{"formula": "Sn3PtS5Se3", "sg": "No. 6", "case": "Cl_S center (site 1 of 5), 1/10 substitution", "xc": "PET-OMat-S+D3(BJ) (machine-learned potential)", "substitution energy [eV]": -0.54}
{"formula": "MoIr3", "sg": "No. 194", "case": "Sr_Mo center, 1/6 substitution", "xc": "vdW-DF-C09", "remark": "doubtful: it includes the strain energy of another functional's geometry", "substitution energy [eV]": 3.05}
{"formula": "WAlO4", "sg": "No. 12", "case": "Mo_Al center, 1/8 substitution", "xc": "HSE06", "remark": "doubtful: the cells may differ in a second way, such as a distortion that only some of them made, so their differences needn't come from the stated change", "substitution energy [eV]": 4.39}
{"formula": "hexagonal NbB2", "case": "Y_Nb center, 1/8 substitution", "xc": "PBEsol", "remark": "doubtful", "substitution energy [eV]": 0.20}
{"formula": "α-AgAlO2", "case": "As_Al center, 1/16 substitution", "xc": "r²SCAN+rVV10", "substitution energy [eV]": 7.32}
{"formula": "Ni2GeO4", "sg": "No. 227", "case": "H_O center, 1/16 substitution", "xc": "HSE06", "remark": "doubtful: it includes the strain energy of another functional's geometry", "substitution energy [eV]": 4.06}
{"formula": "GaS", "sg": "No. 166", "case": "Pd_S center, 1/14 substitution", "xc": "LDA", "remark": "doubtful: it includes the strain energy of another functional's geometry", "substitution energy [eV]": 2.08}
{"formula": "ScInAl2N4", "sg": "P3m1", "case": "C substituting for N (site 1 of 8), 1 in 32", "xc": "r²SCAN", "substitution energy [eV]": 3.67}
{"formula": "MgAg2In", "sg": "No. 225", "case": "Cd_Ag center, 1/16 substitution", "xc": "PET-OMat-S (machine-learned potential)", "substitution energy [eV]": 0.56}
{"formula": "KTcCl3", "sg": "No. 9", "case": "Se_Cl center (site 1 of 6), 1/24 substitution", "xc": "r²SCAN+rVV10", "remark": "doubtful: it includes the strain energy of another functional's geometry", "substitution energy [eV]": 1.39}
{"formula": "TiPtTe4", "sg": "No. 164", "case": "Bi_Te center (next to 3 Ti), 1/16 substitution", "xc": "optB88-vdW", "substitution energy [eV]": 1.10}
{"formula": "Ga5As4Sb", "sg": "Cm", "case": "Pb substituting for Ga (site 2 of 5), 1 in 15", "xc": "vdW-DF", "remark": "doubtful: it includes the strain energy of another functional's geometry", "substitution energy [eV]": 1.20}
{"formula": "In6TeS3Se2", "sg": "P3m1", "case": "As substituting for S (site 2 of 3), 1 in 9", "xc": "SevenNet-0 (machine-learned potential)", "remark": "doubtful: it includes the strain energy of another functional's geometry", "substitution energy [eV]": 1.13}
{"formula": "InGa3Al2N6", "sg": "No. 157", "case": "P_N center (next to 1 Al and 3 Ga), 1/18 substitution", "xc": "r²SCAN+D4", "remark": "doubtful: it includes the strain energy of another functional's geometry", "substitution energy [eV]": 2.51}
{"formula": "Mg2ScZn", "sg": "No. 139", "case": "Ta_Sc center, 1/10 substitution", "xc": "r²SCAN", "remark": "doubtful", "substitution energy [eV]": 1.73}
{"formula": "TaNb2CrN2", "sg": "P4/nmm", "case": "Ni substituting for Cr, 1 in 8", "xc": "TM", "remark": "doubtful: it includes the strain energy of another functional's geometry", "substitution energy [eV]": 1.06}